First-principles data

| Crystal | Space group | System | Functional | Calculated band gap [eV] |
|---|---|---|---|---|
| CuSn2(001) surface | Pnma, no. 62 | 17.6 Å thick film | HISS+SOC | 0.00 |